Calculated properties

* SbBiCl4I4 [Pmmm]: GGA-PBEsol (remark: doubtful: it includes the strain energy of another functional's geometry) E_form -0.56 eV atom⁻¹